Q: What does r2SCAN molecular dynamics give for the recoil ejection of S from the surface of copper (111) (clean starting surface, added sulfur coverage 18.2 nm⁻²) (PKA: outermost S with 3 S–Cu bonds to the surface, E_PKA = 5.235 eV, direction: outward normal, cell: 0.66 nm², temperature: 0 K, one trajectory)?
A: The restoring force on the sulfur atom at t = 9.6 fs is 3.19 eV/Å, the restoring force on the sulfur atom at t = 21.47 fs is 2.77 eV/Å, the restoring force on the sulfur atom at t = 37.21 fs is 1.69 eV/Å, the restoring force on the sulfur atom at t = 54.62 fs is 1.06 eV/Å, the restoring force on the sulfur atom at t = 84.21 fs is 0.53 eV/Å and the restoring force on the sulfur atom at t = 122.43 fs is 0.26 eV/Å.